Calculated properties

| Compound | Space group | Functional | Result |
|---|---|---|---|
| Nb4C2BiS | P-6m2 | r²SCAN | imaginary dielectric function ε2 (interband only) at 3 eV 10; imaginary dielectric function ε2 (interband only) at 5 eV 12 |
| YAuGa | P-6m2 | r²SCAN | imaginary dielectric function ε2 (interband only) at 0.5 eV 23; imaginary dielectric function ε2 (interband only) at 0.75 eV 36; imaginary dielectric function ε2 (interband only) at 1 eV 39; imaginary dielectric function ε2 (interband only) at 1.25 eV 29; imaginary dielectric function ε2 (interband only) at 1.5 eV 17; imaginary dielectric function ε2 (interband only) at 2 eV 19 |
| AlMg3Ba2 | R-3m | r²SCAN | imaginary dielectric function ε2 (interband only) at 0.5 eV 84; imaginary dielectric function ε2 (interband only) at 0.75 eV 65; imaginary dielectric function ε2 (interband only) at 1 eV 33; imaginary dielectric function ε2 (interband only) at 1.25 eV 19; imaginary dielectric function ε2 (interband only) at 1.5 eV 15; imaginary dielectric function ε2 (interband only) at 2 eV 14 |
| Ga2Au5YCa | P4/mmm | r²SCAN | imaginary dielectric function ε2 (interband only) at 0.5 eV 114; imaginary dielectric function ε2 (interband only) at 0.75 eV 56; imaginary dielectric function ε2 (interband only) at 1 eV 30; imaginary dielectric function ε2 (interband only) at 1.25 eV 21; imaginary dielectric function ε2 (interband only) at 1.5 eV 20; imaginary dielectric function ε2 (interband only) at 2 eV 18 |
| CsZnSbTe3 | Cmcm | r2SCAN+rVV10 | imaginary dielectric function ε2 (interband only) at 3 eV 12; imaginary dielectric function ε2 (interband only) at 5 eV 5.8 |
| Li4Mg2HgGa | P-4m2 | r²SCAN | imaginary dielectric function ε2 (interband only) at 3 eV 13; imaginary dielectric function ε2 (interband only) at 5 eV 2.7 |
| Mg3Pd2Zn7 | R-3m | r²SCAN | imaginary dielectric function ε2 (interband only) at 0.5 eV 155; imaginary dielectric function ε2 (interband only) at 0.75 eV 76; imaginary dielectric function ε2 (interband only) at 1 eV 44; imaginary dielectric function ε2 (interband only) at 1.25 eV 39; imaginary dielectric function ε2 (interband only) at 1.5 eV 23; imaginary dielectric function ε2 (interband only) at 2 eV 17 |
| In3Ag2Ba | Cmcm | r²SCAN | imaginary dielectric function ε2 (interband only) at 0.5 eV 34; imaginary dielectric function ε2 (interband only) at 0.75 eV 30; imaginary dielectric function ε2 (interband only) at 1 eV 49; imaginary dielectric function ε2 (interband only) at 1.25 eV 45; imaginary dielectric function ε2 (interband only) at 1.5 eV 36; imaginary dielectric function ε2 (interband only) at 2 eV 25 |
| MgSc2CSb | P4/mmm | r²SCAN | imaginary dielectric function ε2 (interband only) at 3 eV 15; imaginary dielectric function ε2 (interband only) at 5 eV 7.7 |
| Sn2AlNi7As2 | I4/mmm | r²SCAN | imaginary dielectric function ε2 (interband only) at 0.5 eV 65; imaginary dielectric function ε2 (interband only) at 0.75 eV 53; imaginary dielectric function ε2 (interband only) at 1 eV 38; imaginary dielectric function ε2 (interband only) at 1.25 eV 37; imaginary dielectric function ε2 (interband only) at 1.5 eV 36; imaginary dielectric function ε2 (interband only) at 2 eV 21 |
| Al4Sr3 | Cmcm | r²SCAN | imaginary dielectric function ε2 (interband only) at 0.5 eV 67; imaginary dielectric function ε2 (interband only) at 0.75 eV 37; imaginary dielectric function ε2 (interband only) at 1 eV 22; imaginary dielectric function ε2 (interband only) at 1.25 eV 24; imaginary dielectric function ε2 (interband only) at 1.5 eV 24; imaginary dielectric function ε2 (interband only) at 2 eV 16 |
| Al5Ni4Co | P4/mmm | r²SCAN | imaginary dielectric function ε2 (interband only) at 3 eV 12; imaginary dielectric function ε2 (interband only) at 5 eV 9.5 |
| Sr2RhPdAl4 | Amm2 | r²SCAN | imaginary dielectric function ε2 (interband only) at 3 eV 7.5; imaginary dielectric function ε2 (interband only) at 5 eV 4.8 |
| NbZr2 | C2/m | r²SCAN | imaginary dielectric function ε2 (interband only) at 0.5 eV 128; imaginary dielectric function ε2 (interband only) at 0.75 eV 80; imaginary dielectric function ε2 (interband only) at 1 eV 57; imaginary dielectric function ε2 (interband only) at 1.25 eV 36; imaginary dielectric function ε2 (interband only) at 1.5 eV 26; imaginary dielectric function ε2 (interband only) at 2 eV 17 |
| SnGa3Ba2 | Fmmm | r²SCAN | imaginary dielectric function ε2 (interband only) at 3 eV 14; imaginary dielectric function ε2 (interband only) at 5 eV 7.7 |
| InAg | P21/m | r²SCAN | imaginary dielectric function ε2 (interband only) at 3 eV 6.5; imaginary dielectric function ε2 (interband only) at 5 eV 2.3 |